First-principles data

| formula | symmetry | case | functional | result |
|---|---|---|---|---|
| In7PAs4Sb2 | R3m | - | r2SCAN | ρ 5.455 g/cm3; mean NN distance 2.653 Å; a-axis lattice constant 4.391 Å; lattice parameter c 75.37 Å; mean distance d$_{avg}$ of the 4 nearest atoms from the In site 2.692 Å |
| monoclinic TaGaSeCl$_4$ | C2 | - | r2SCAN | a-axis lattice constant 11.25 Å; b 5.839 Å; lattice parameter c 6.665 Å; ρ 3.946 g/cm3; mean NN distance 2.403 Å; ∠(a, c) of the conventional cell 115.0 deg |
| monoclinic Y$_2$Ga$_2$AlBAs$_6$ | C2 | - | HSE06 | volume 24.5 A^3/atom |
| rhombohedral MoGeO$_2$ | R$\bar{3}$m | -3% uniaxial strain along [11-20] | rMS-RPBEl | average DOS within approximately ±0.2 eV of the Fermi level 0.335 states/eV per atom; mean magnitude of the group velocity on the Fermi surface 6.143 10⁵ m/s |